DFT results

## indium gallium oxide (amorphous, 1 In per 1 Ga), O atom (neighbours Ga at 1.86 Å (which has 4 O), Ga at 1.95 Å (4 O), In at 2.06 Å (6 O); 2.61 Å from the defect) at an O vacancy holding two H (charge 0; as two H on metals; the missing O was bonded to 2 In and 1 Ga; nearest metals Ga at 1.7 Å, In at 2.2 Å, In at 2.2 Å, In at 3.6 Å and Ga at 3.7 Å)
DFT-r2SCAN results
remark: such values missed their lab check; a learned potential made the glass
¹⁷O quadrupolar coupling constant C_Q: 5.96 MHz
asymmetry parameter of the nuclear quadrupole interaction: 0.15

## a-Al2O3 (7.2 OH/nm²), surface O atom (bonded to H and 2 Al, and to Hf of the adsorbate; donating an H bond to O; 1.3 Å below the adsorbate-free surface's top heavy atom) beside intact adsorbed Hf(OiPr)4, coverage 0.45 per nm²
HSE06 ΔSCF on r2SCAN+rVV10 geometries results
remark: its lab check passed, but had no case like this; one small patch, and a learned potential made the glass; the surface is metastable, as it has a lower form
O 1s binding energy (referenced to the vacuum level of the adsorbate-free surface, calibrated to one measured line): 537.11 eV
O 1s BE shift from the substrate signal: 1.12 eV

## gallium zinc oxide (amorphous, 5 Ga per 1 Zn), Ga atom (with a share of the trapped electrons; neighbours O at 1.85, 1.90 and 1.94 Å; nearest metal Ga at 2.41 Å; 1.57 Å from the defect) at an O vacancy (charge 0; the missing O was bonded to 2 Ga and 1 Zn; nearest metals Ga at 1.4 Å, Ga at 1.6 Å, Zn at 2.3 Å, Ga at 2.8 Å and Ga at 3.2 Å)
r2SCAN ΔSCF results
remark: not checked against measurements; a learned potential made the glass
ΔEB(Ga 2p) with respect to the pristine-film Ga average: -0.40 eV

## Bi–K co-substituted SrZrO3 perovskite, 1 Bi + 1 K on Sr sites in a 8-f.u. cell, lowest arrangement found, stress-free, space group P1, pseudocubic axes a ≤ b ≤ c, single domain at 0 K and fixed strain
r2SCAN+rVV10 with PBEsol's Born charges and ε∞ results
remark: this method missed its lab check; functionals give different space groups; the cell is polar, so this may be a frozen ferroelectric's response
average static permittivity ⟨εs⟩: 40.5
static k-value in the a direction: 40.4
static permittivity εb: 41.1
static relative permittivity along the c axis: 40.1

## aluminum nitride [P6_3mc], ordered substitutional alloy with Bi occupying 1/8 of the N sites, wurtzite structure, neutral Al8N7Bi cell of symmetry P3m1, in tension along [0001], other stresses relaxed
DFT-r2SCAN results
separation of the aluminum–nitrogen neighbours most extended by the load at 0% applied tensile strain: 1.999 angstrom
separation of the aluminum–nitrogen neighbours most extended by the load at 1% applied tensile strain: 2.017 angstrom
separation of the aluminum–nitrogen neighbours most extended by the load at 2.5% applied tensile strain: 2.046 angstrom
separation of the aluminum–nitrogen neighbours most extended by the load at 5% applied tensile strain: 2.117 angstrom
separation of the aluminum–nitrogen neighbours most extended by the load at 7.5% applied tensile strain: 2.223 angstrom
separation of the aluminum–nitrogen neighbours most extended by the load at 8.8% applied tensile strain: 2.321 angstrom

## a free-standing (01-11) film of 6 cation layers cut from hexagonal (P-3m1) La2O3, indexed on a 3.9 × 3.9 × 6.1 Å cell, 2×1 cell, with 3 NH3 taken up on each face per 55 Å² cell
r2SCAN+rVV10 results
remark: not checked against measurements
mean d(M–NH2) for surface NH2 bonded to 2 cations: 2.64 angstrom
mean QTAIM charge of surface NH2 with 2 nearest-neighbour cations: -0.74 e
⟨q_Bader⟩ of surface NH3 not bound to cations: -0.02 e
mean NH3–cation bond distance for surface NH3 with 1 cation neighbour: 2.79 angstrom
mean net Bader charge of NH3 attached to 1 cation at the surface: -0.01 e
⟨dM–O⟩ for surface μ_3-O: 2.35 angstrom

## monoclinic zirconia [P2_1/c], defect pair of an oxygen vacancy and calcium on the zirconium site, charge +1, spin 1/2, on the O site with 3 Zr at a mean 2.09 Å, about C1 symmetry, nucleus: O with 3 Zr at 2.05 to 2.22 Å, 2.53 Å from the atom with the most spin
r2SCAN on HSE06 geometries results
remark: this charge is never the stable one; in a test radical the isotropic part was over 25% off the all-electron value
isotropic part of the ¹⁷O hyperfine tensor: -24.1 MHz
anisotropic part b of the ¹⁷O hyperfine interaction (A∥ = a_iso + 2b): -19.7 MHz

## Al2SbAs [P-4m2], carbon on the antimony site, an ordered alloy
DD-RSH-CAM + a hydrogenic model with r2SCAN's band mass results
remark: spin-orbit coupling matters here, and is left out; this method missed its lab check
transition level ε(-1/0) measured from the VBM: 0.05 eV
transition level ε(-1/0) measured down from the CBM: 1.38 eV

## the reaction cyclo[CH2CH2CH2CH2CH2]* → cyclo[CH2CH2CH2CH2CH]* + H* on Ir(100)
r2SCAN+rVV10//rev-vdW-DF2 results
remark: not checked against measurements
ΔEr (each adsorbed species calculated separately): -0.58 eV

## molybdenum mononitride [Pnma], phosphorus at an interstitial site, most stable site, P taken from P2 gas
r2SCAN+rVV10 on rescaled r2SCAN geometries results
remark: not checked against measurements; the defect's cell may have distorted, which slightly raises its energy; the small cell strains the interstitial, raising its energy
heat of solution without zero-point correction: 3.53 eV
heat of solution with the ZPE correction calculated in r2SCAN: 3.59 eV

## NaCl-type MgO–ZnO superlattice with (111) orientation, 1 and 1 cation planes in turn, stress-free, space group R-3m, pseudocubic axes a ≤ b ≤ c, single domain at 0 K and fixed strain
DFT-PBEsol results
remark: not checked against measurements; r2SCAN+rVV10 misses the rise in permittivity seen in real (Be,Mg)O films
εr (E ⊥ layers, between ±1 MV/cm): 14.6
ΔP⊥ at an out-of-plane field of 1 MV/cm: 1.21 μC/cm²
capacitive energy density with an electric field of 1 MV/cm across the layers: 0.60 J/cm³

## amorphous In-Ga oxide (In:Ga = 1:5), Ga atom (bonded to 4 O; 3.06 Å from the defect) at an O vacancy holding one H (charge -1; as H on metal; the missing O was bonded to 1 In and 2 Ga; nearest metals Ga at 1.7 Å, In at 1.8 Å, Ga at 2.2 Å, Ga at 3.2 Å and Ga at 3.3 Å)
LAK on r2SCAN geometries results
remark: such values missed their lab check; a learned potential made the glass; metals trap two of the electrons, and in HSE06 such forms are almost never as stable as charge +1
C_Q(⁷¹Ga): -8.3 MHz

## H transfer to the surface (Si3H8* → SiH3SiHSiH3* + H*) on the Si-terminated NbSi2(10-12) slab with a preadsorbed Nb layer of 16.9 atoms nm⁻², 1.53 nm² cell
optB88-vdW//rev-vdW-DF2 results
remark: the same calculation in rev-vdW-DF2 missed its lab check on clean surfaces' barriers; the surface itself rearranges; the layer rearranges into a lower form than its reference; the layer is metastable; only an estimate, as no saddle converged; a reactant or product has no intact minimum
transition-state energy referenced to the vapor-phase reactant: -2.39 eV
TS energy shift, covered minus clean surface, gas-referenced: -1.49 eV

## otherwise H-covered Si(110), band of the Ge-H stretch of GeH bonded to Ge and two Si (one mode per cell) at the reacting site after the step AsH3(g) → AsH2* + H* (at two bonded surface atoms (bare Ge and bare Ge)), 1.3 nm² cell
rev-vdW-DF2 results
remark: the product may have lower forms
ν̃_harm: 1969 cm^-1

## stepped 4H-SiC(000-1) surface with bilayer steps, H-terminated except at the reaction site, reaction BH2* → BH* + H* (decomposition of an adsorbed fragment; the group's H moves to a surface Si atom that is two bonds from its site) at two neighbouring atoms of a step's edge (Si-BH2 and bare Si), 2.62 nm² cell
ωB97M-V//r2SCAN+rVV10 results
remark: not checked against measurements
reaction energy (ΔE_rxn): 0.39 eV

## amorphous In-Ga-Zn-O (In:Ga:Zn = 1:2:1), O atom (bonded to 2 Ga and 1 Zn; 2.96 Å from the defect) at an O vacancy (charge 0; the missing O was bonded to 1 In and 2 Zn; nearest metals Zn at 1.6 Å, In at 1.6 Å, Zn at 1.9 Å, Ga at 3.4 Å and Ga at 3.6 Å)
DFT-r2SCAN results
remark: not checked against measurements; a learned potential made the glass; with the core hole its sign may differ
initial-state chemical shift of the O 1s binding energy from its mean in the defect-free film: 0.70 eV
O 1s BE shift (initial state only, same atom, defective minus pristine): -0.03 eV

## zinc-blende GaAs [F-43m], O on As's site next to interstitial H, net spin 1 μB at charge +1 and 0 μB at charge 0, in a metastable form at charge 0
HISS results
remark: one charge is never the lowest (negative U); it has rearranged away from the named sites; such values missed their lab check
vertical optical emission energy, conduction band to defect, charge +1 before capture: 0.35 eV
vertical excitation energy from the VBM to the defect level, initial charge state +1: 1.37 eV

## (101) twin boundary in monoclinic HfO2 with Al substituted on a Hf site, charge -1, one solute atom per 0.82 nm²
DFT-HSE06 results
remark: not checked against measurements; no finite-size charge correction
energy change on moving the solute from a substitutional site in bulk HfO2 to the most stable segregation site: -0.64 eV

## a regular Si-N bond near the interface of nitrided SiO2 on the polar faces of 4H-SiC, 1.2 Å into the 4H-SiC from interface 2, the C face, (000-1), of 4H-SiC against nitrided SiO2, total charge 0, reaction: among the atoms of Si-N + H2O, a step that breaks O-H and forms N-H and Si-O
DFT-r2SCAN results
remark: one path at one site in one model; a more direct path may be much lower; not checked against measurements
forward reaction barrier: 0.45 eV
energy of the transition state relative to the final state: 0.31 eV

## SiC (polytype 3C, space group F-43m, dopant Se, Si-site dopant occupancy 3.12%, concentration 1.5×10²¹ cm⁻³), periodic array of neutral dopants, at the undoped r2SCAN lattice, site symmetry -43m, no spin-orbit coupling
LAK on r2SCAN geometries results
remark: the same calculation in HSE06 missed its lab check; another form is close in energy, and other methods may prefer it; the Fermi level is uncertain
EF relative to the VB edge: 2.810 eV

## underdense amorphous InGaZnO4 of density 5.24 g/cm³, O atom (bonded to 1 In and 2 Zn; 3.94 Å from the defect) at an O vacancy (charge +2; the missing O was bonded to 1 In, 1 Ga and 1 Zn; nearest metals Zn at 1.8 Å, In at 2.3 Å, Ga at 2.5 Å, Ga at 3.5 Å and In at 4.0 Å)
DFT-r2SCAN results
remark: such values missed their lab check; a learned potential made the glass; includes a lasting rearrangement of the glass
¹⁷O quadrupolar coupling constant C_Q: 5.55 MHz
asymmetry parameter of the nuclear quadrupole interaction: 0.84

## surface reaction HBr(ads) → Br(ads) + H(ads) on Hf/N-terminated HfN(100)
harmonic transition-state theory on r2SCAN+rVV10//rev-vdW-DF2 results
remark: the same calculation in rev-vdW-DF2 missed its lab check on barriers; probably too high; no saddle, as the path falls straight to the products; a reactant or product has no intact minimum
log10 of the reverse rate constant in s⁻¹ at 300 °C, per site at unit coverages: -10.9

## zincblende SiGe, defect pair of gallium on the silicon site and gallium on the silicon site, an ordered alloy, charge -1, spin 1/2, about C2v symmetry, nucleus: Si with 4 Ge at 2.39 to 2.41 Å, 4.58 Å from the atom with the most spin, mean of 4 alike
DFT-HSE06 results
remark: the cell is far too small for this state; the isotropic part lacks core polarization
isotropic hyperfine constant a(²⁹Si): 3.20 MHz
anisotropic HF interaction constant b for ²⁹Si (defined by A∥ = a + 2b): -0.86 MHz

## Al-site Co at the coincidence interface of RhAl(110) on O-terminated α-quartz SiO2(0001), one solute atom per 1.25 nm², matched at 10:6 surface cells, rotated by 0°, SiO2 strained by 0.9% and -1.1%
DFT-r2SCAN results
remark: not checked against measurements; an idealized interface, with no sites tried inside the SiO2; the partner has distorted; the conductor would break within itself first; the fracture surfaces are metastable; the bare oxygen-rich face may have a lower form
surface segregation energy of a substitutional solute from bulk RhAl onto the RhAl fracture surface (< 0 when bound): -0.35 eV